Computed values

When Cd₃Au₁₀Y₄ (Cmce) is calculated with r2SCAN meta-GGA, the states at the Fermi level is 0.43 per eV per atom.